crystal & symmetry & system & theory & remark & total magnetization of the cell [μB] & largest atomic spin magnetic moment [μB] \\
\hline
GaAl2P3 & P3m1 & neutral P vacancy (next to 3 Al and 1 Ga), 24-atom cell & PBEsol+D3 & doubtful: the moment doesn't fit the electron count, so bands are partly filled on this k-mesh & 0.778 & 0.134 \\
Mg6S5Se & C2/m & P substituting for S (site 2 of 3), 1 in 20 & PBEsol & doubtful: the moment doesn't fit the electron count, so bands are partly filled on this k-mesh & 0.783 & 0.279 \\
trigonal Na₃InCl₆ & - & S substituting for Cl, substituted fraction x = 1/24 & r2SCAN & - & 1 & 0.701 \\
ordered In₀.₈₇₅Ga₀.₁₂₅As₀.₁₂₅Sb₀.₈₇₅ & P1 & neutral In vacancy (site 1 of 7), 48-atom supercell & BEEF-vdW & doubtful: the moment doesn't fit the electron count, so bands are partly filled on this k-mesh & 0.692 & 0.045 \\
scheelite-type YVO4 & I41/a & Ge substituting for V, 1 in 4 & PBEsol & - & 1 & 0.117 \\
digallium pentatelluride & I4/m & vanadium substituting for Te (3-fold site), substituted fraction x = 1/20 & r2SCAN+rVV10 & - & 3 & 2.548 \\
Ca3AsP2 & P-62m & Si substituting for As, 1 in 6 & LDA & doubtful & 0.000 & 0.000 \\
Zn₂OSe & I4̄2d & As substituting for Se, substituted fraction x = 1/8 & r2SCAN & - & 1 & 0.271 \\
LaF3 & P63/m & Zr substituting for La, 1 in 12 & PBEsol & - & 1 & 0.216 \\
ZrV2O7 & Pa-3 & As substituting for O (next to 1 V), 1 in 28 & r2SCAN+D3(BJ)-ATM & - & 1 & 0.386 \\
K₂TeBr₄I₂ & C2/m & neutral I antisite on the Te site, 36-atom supercell & PBEsol & - & 1 & 0.290 \\
CsFeMo₂O₈ & P3̄ & neutral Cs self-interstitial, 36-atom supercell & PBEsol & not the ground state & 14 & 3.728 \\